Calculated properties

Sc5ZrP6 in C2/m was studied in r²SCAN, where its worst-axis ρ0λ equals 29.5 ×10⁻¹⁶ Ω m².

Within r²SCAN, Ca8PdAg2 in C2/m is found to have a worst-axis ρ0λ of 21.3 ×10⁻¹⁶ Ω m².

Within r²SCAN, Cu12Zn5Ga2 in C2/m is found to have a worst-axis ρ0λ of 12.0 ×10⁻¹⁶ Ω m².

LaNiPdAs2 in P4/nmm was studied in r²SCAN, where its worst-axis ρ0λ equals 40.4 ×10⁻¹⁶ Ω m².

Ag3Sc2SnSe6 in C2/m was studied in r²SCAN, where its worst-axis ρ0λ equals 144 ×10⁻¹⁶ Ω m².

Within r²SCAN, Y5Pd4Zn in P4/mmm is found to have a worst-axis ρ0λ of 14.6 ×10⁻¹⁶ Ω m².

Within r²SCAN, Ba4ONF2 in P2/m is found to have a worst-axis ρ0λ of 27.5 ×10⁻¹⁶ Ω m².

Within r²SCAN, Pd2TaGa in P4/mmm is found to have a worst-axis ρ0λ of 11.3 ×10⁻¹⁶ Ω m².

Within r²SCAN, WRu2Ir in Cmcm is found to have a worst-axis ρ0λ of 11.2 ×10⁻¹⁶ Ω m².

Within r2SCAN+rVV10, Sn7Te10 in R-3m is found to have a worst-axis ρ0λ of 44.8 ×10⁻¹⁶ Ω m².

Gd3Ni13B2 in P6/mmm was studied in r²SCAN, where its worst-axis ρ0λ equals 20.3 ×10⁻¹⁶ Ω m² and its degree of transport spin polarisation equals -13 %.

Within r²SCAN, ScMg5Pd2 in Immm is found to have a worst-axis ρ0λ of 12.9 ×10⁻¹⁶ Ω m².

Within r²SCAN, La6Ga2Bi in Immm is found to have a worst-axis ρ0λ of 62.9 ×10⁻¹⁶ Ω m² and a degree of transport spin polarisation of 35 %.

Sc2HfIr5B2 in P4/mbm was studied in r²SCAN, where its worst-axis ρ0λ equals 272 ×10⁻¹⁶ Ω m².

TiPtSi in P2_1/m was studied in r²SCAN, where its worst-axis ρ0λ equals 73.8 ×10⁻¹⁶ Ω m².

Within r²SCAN, In5Ga4Sn in Cm is found to have a worst-axis ρ0λ of 12.7 ×10⁻¹⁶ Ω m².

BiSn2S4 in R-3m was studied in r2SCAN+rVV10, where its worst-axis ρ0λ equals 25.9 ×10⁻¹⁶ Ω m².

Within r²SCAN, Sc6TiRh5 in Cmmm is found to have a worst-axis ρ0λ of 28.7 ×10⁻¹⁶ Ω m².

ZrPd6Pt5 in Immm was studied in r²SCAN, where its worst-axis ρ0λ equals 16.0 ×10⁻¹⁶ Ω m².

Sr2Zn3AlSi4 in P-4m2 was studied in r²SCAN, where its worst-axis ρ0λ equals 202 ×10⁻¹⁶ Ω m².

Sc3AgZn8 in R3m was studied in r²SCAN, where its worst-axis ρ0λ equals 26.5 ×10⁻¹⁶ Ω m².

LaNiPdSn2 in P4/nmm was studied in r²SCAN, where its worst-axis ρ0λ equals 22.3 ×10⁻¹⁶ Ω m².

C14 TiCr2 in P6_3/mmc was studied in r²SCAN, where its worst-axis ρ0λ equals 13.8 ×10⁻¹⁶ Ω m².

Ca6RhBi2 in P-62m was studied in r2SCAN+rVV10, where its worst-axis ρ0λ equals 178 ×10⁻¹⁶ Ω m² and its degree of transport spin polarisation equals -31 %.